Simulation summary

crystal & system & method & base-10 logarithm of the per-site reverse rate constant in s⁻¹ at 300 °C and unit coverages & log10(s$_r$) at 300 °C, with s$_r$ the reactive sticking coefficient without blocking by the layer \\
\hline
bond cleavage in N$_2$O* yielding NO* and N* on the (110) facet of Mo after preadsorption of 2.3 C5H4Et per nm² & 1.75 nm² cell & harmonic transition-state theory on RPBE//rev-vdW-DF2 & -7.0 & 0.0 \\